Calculated properties

| crystal | case | method | mean bond length from In to the ligand's O on N [Å] | mean bond length ⟨In–O<sub>w</sub>⟩ [Å] | number of solute–H···OH₂ hydrogen bonds to the outer waters | number of solute–outer water hydrogen bonds with the solute as acceptor |
|---|---|---|---|---|---|---|
| triply charged cation [In(NH<sub>2</sub>OH)(H<sub>2</sub>O)<sub>5</sub>]³⁺ in water | octahedral, singlet, ligand bound by 1 O on N, protonated at amine N; ligand, in any protonation state: hydroxylamine | B3LYP-D4/C-PCM with 12 explicit outer waters | 2.139 | 2.207 | 12 | 2 |